DFT results

## amorphous In-Ga-Zn-O (In:Ga:Zn = 1:3:2), random O atom, defects: none
r2SCAN with a full core hole results
remark: such values missed their lab check; a learned potential made the glass
mean O K-edge centroid energy for 64 sites (528–548 eV window, 1 eV broadening, calibrated against the experimental ZnO peak): 538.68 eV
centroid energy Ec of the O K-edge X-ray absorption spectrum (integration window 528–548 eV, 1 eV broadening, measured ZnO peak as energy calibrant, smallest value for 64 sites): 538.20 eV
max E_centroid across 64 sites for O K-edge XAS (528–548 eV, 1 eV broadening, calibrated on the measured ZnO peak): 539.36 eV
1σ scatter in the centre of gravity of the oxygen K-edge absorption among 64 sites: 0.23 eV
normalized first moment of the O K-edge XAS (528 to 548 eV, 1 eV broadening, aligned to the measured ZnO peak), averaged across the 17 sites with bonds to 2 Ga and 1 Zn: 538.75 eV
normalized first moment of the O K-edge absorption spectrum over 528–548 eV (1 eV broadening, calibrated to the measured ZnO peak, 7-site average for O bound to 3 Ga): 538.78 eV

## amorphous In-Ga-Zn oxide (In:Ga:Zn = 10:1:1), O atom (of those within 4 Å) whose 1s level changes most at an O vacancy (charge 0)
LAK with a full core hole on r2SCAN geometries results
remark: such values missed their lab check; a learned potential made the glass; some sites may ionize in a larger cell; some sites aren't minima in HSE06; some sites include a lasting rearrangement of the glass
normalized first moment of the O K-edge absorption spectrum over 528–548 eV (1 eV broadening, calibrated to the measured ZnO peak, 6-site average for O bound to 3 In): 538.10 eV
normalized first moment of the O K-edge absorption spectrum over 528–548 eV (1 eV broadening, calibrated to the measured ZnO peak, 8-site average for O bound to 4 In): 538.11 eV
O K-edge onset shift relative to the same atom without the defect, averaged over 26 sites: -0.41 eV
lowest value over 26 sites of the oxygen K-edge X-ray absorption onset shift, referenced to the same atom without the defect: -0.84 eV
displacement of the oxygen K-edge absorption threshold energy from the same atom's defect-free value, maximum over 26 sites: 0.25 eV
1σ(ΔE_onset) for O K-edge absorption over 26 sites: 0.25 eV

## amorphous In-Ga-Zn-O (In:Ga:Zn = 4:2:3), random O atom, defects: none
LAK with a full core hole on r2SCAN geometries results
remark: such values missed their lab check; a learned potential made the glass
normalized first moment of the O K-edge XAS (528 to 548 eV, 1 eV broadening, aligned to the measured ZnO peak), averaged across the 3 sites with bonds to 2 In and 2 Zn: 538.52 eV
normalized first moment of the O K-edge XAS (528 to 548 eV, 1 eV broadening, aligned to the measured ZnO peak), averaged across the 5 sites with bonds to 3 In and 1 Zn: 538.38 eV
normalized first moment of the O K-edge XAS (528 to 548 eV, 1 eV broadening, aligned to the measured ZnO peak), averaged across the 7 sites with bonds to 1 In and 2 Ga: 538.60 eV
E_centroid (O K-edge XAS, 528–548 eV, 1 eV broadening, calibrated to expt. ZnO peak, avg. of the 9 sites bonded to 1 In + 1 Ga + 1 Zn): 538.47 eV

## amorphous In-Ga-Zn-O (In:Ga:Zn = 2:3:1), hydroxyl's O at interstitial H (charge +1)
r2SCAN with a full core hole results
remark: such values missed their lab check; a learned potential made the glass; some sites aren't minima in HSE06; some sites include a lasting rearrangement of the glass
normalized first moment of the O K-edge XAS (528 to 548 eV, 1 eV broadening, aligned to the measured ZnO peak), averaged across the 3 sites with bonds to 1 In and 2 Ga: 539.94 eV
E_centroid (O K-edge XAS, 528–548 eV, 1 eV broadening, calibrated to expt. ZnO peak, avg. of the 4 sites bonded to 1 In + 1 Ga + 1 Zn): 539.41 eV
O K-edge onset shift relative to the same atom without the defect, averaged over 34 sites: 1.93 eV
lowest value over 34 sites of the oxygen K-edge X-ray absorption onset shift, referenced to the same atom without the defect: 1.22 eV
displacement of the oxygen K-edge absorption threshold energy from the same atom's defect-free value, maximum over 34 sites: 2.57 eV
1σ(ΔE_onset) for O K-edge absorption over 34 sites: 0.34 eV

## amorphous InGaO_x (In/Ga = 3/1), O atom (of those within 4 Å) whose 1s level changes most at an O vacancy (charge 0)
r2SCAN with half a core hole results
remark: such values missed their lab check; a learned potential made the glass; some sites may ionize in a larger cell; some sites aren't minima in HSE06; some sites include a lasting rearrangement of the glass
normalized first moment of the O K-edge absorption spectrum over 528–548 eV (1 eV broadening, calibrated to the measured ZnO peak, 5-site average for O bound to 4 In): 537.97 eV
normalized first moment of the O K-edge XAS (528 to 548 eV, 1 eV broadening, aligned to the measured ZnO peak), averaged across the 3 sites with bonds to 1 In and 2 Ga: 539.13 eV
O K-edge onset shift relative to the same atom without the defect, averaged over 28 sites: -0.43 eV
lowest value over 28 sites of the oxygen K-edge X-ray absorption onset shift, referenced to the same atom without the defect: -1.16 eV
displacement of the oxygen K-edge absorption threshold energy from the same atom's defect-free value, maximum over 28 sites: 0.55 eV
1σ(ΔE_onset) for O K-edge absorption over 28 sites: 0.37 eV

## amorphous In-Ga-Zn-O (In:Ga:Zn = 2:2:1), random O atom, defects: none
LAK with a full core hole on r2SCAN geometries results
remark: such values missed their lab check; a learned potential made the glass
mean O K-edge centroid energy for 64 sites (528–548 eV window, 1 eV broadening, calibrated against the experimental ZnO peak): 538.45 eV
centroid energy Ec of the O K-edge X-ray absorption spectrum (integration window 528–548 eV, 1 eV broadening, measured ZnO peak as energy calibrant, smallest value for 64 sites): 537.94 eV
max E_centroid across 64 sites for O K-edge XAS (528–548 eV, 1 eV broadening, calibrated on the measured ZnO peak): 539.16 eV
1σ scatter in the centre of gravity of the oxygen K-edge absorption among 64 sites: 0.26 eV
normalized first moment of the O K-edge XAS (528 to 548 eV, 1 eV broadening, aligned to the measured ZnO peak), averaged across the 11 sites with bonds to 2 In and 1 Ga: 538.32 eV
E_centroid (O K-edge XAS, 528–548 eV, 1 eV broadening, calibrated to expt. ZnO peak, avg. of the 5 sites bonded to 2 In + 1 Ga + 1 Zn): 538.57 eV

## amorphous InZnO_x (In/Zn = 5/1), O atom (of those within 4 Å) whose 1s level changes most at an O vacancy (charge +2)
r2SCAN with half a core hole results
remark: such values missed their lab check; a learned potential made the glass; some sites aren't minima in HSE06; some sites include a lasting rearrangement of the glass
normalized first moment of the O K-edge XAS (528 to 548 eV, 1 eV broadening, aligned to the measured ZnO peak), averaged across the 4 sites with bonds to 2 In and 1 Zn: 538.58 eV
normalized first moment of the O K-edge absorption spectrum over 528–548 eV (1 eV broadening, calibrated to the measured ZnO peak, 7-site average for O bound to 3 In): 538.16 eV
normalized first moment of the O K-edge XAS (528 to 548 eV, 1 eV broadening, aligned to the measured ZnO peak), averaged across the 8 sites with bonds to 3 In and 1 Zn: 538.20 eV
normalized first moment of the O K-edge absorption spectrum over 528–548 eV (1 eV broadening, calibrated to the measured ZnO peak, 13-site average for O bound to 4 In): 538.15 eV
O K-edge onset shift relative to the same atom without the defect, averaged over 34 sites: -0.26 eV
lowest value over 34 sites of the oxygen K-edge X-ray absorption onset shift, referenced to the same atom without the defect: -1.14 eV